DFT results

Formula & System & Theory & Remark & Maximum total ionisation cross section by electron impact [Å²] & Peak position of the electron-impact ionization cross section [eV] \\
\hline
gaseous InI2 & name: indium diiodide & binary-encounter-Bethe (BEB) theory on Hartree-Fock orbitals with an ωB97M-V threshold & not checked against measurements & 14.5 & 56 \\
gaseous Si(NH2)(NMe2) & name: amido(dimethylamido)silicon & binary-encounter-Bethe (BEB) theory on Hartree-Fock orbitals with an ωB97M-V threshold & not checked against measurements & 13.5 & 72 \\
gaseous PtBr4 & name: platinum tetrabromide & binary-encounter-Bethe (BEB) theory on Hartree-Fock orbitals with an ωB97M-V threshold & not checked against measurements; Hartree-Fock's electronic state may differ from DFT's; a ground state's spin is unsure & 19.8 & 66 \\
gaseous SnF4(py) & name: tetrafluoro(pyridine)tin & binary-encounter-Bethe (BEB) theory on Hartree-Fock orbitals with an ωB97M-V threshold & not checked against measurements & 16.5 & 97 \\